Computed values

[r²SCAN] bixbyite In2O3 (Ia-3), Si on In's site next to a vacancy of In, in the lowest form on its migration path (remark: a rival form or path lies close; not checked against measurements): relaxation volume (charge -2, Fermi level at the valence band top) = 0.1 Å³, relaxation volume (charge -2, Fermi level at the conduction band bottom) = -10.7 Å³